First-principles data

Within DFT (PBEsol), a Rh monomer on a pseudomorphic Co monolayer supported on Rh(111) (remark: a lower site may have been missed; the added element's arrangement is assumed) is found to have a minimum adatom–Co distance at the TS of the lowest-barrier hop of 2.26 Å, a transition-state height above the clean surface's topmost atom, for the lowest-barrier hop of 1.52 Å, a QTAIM (Bader) charge at the saddle point of the lowest-barrier hop of -0.31 e and a magnitude of the Hirshfeld atomic spin population N↑ − N↓ of the adatom at the easiest hop's saddle point of 1.26 μB.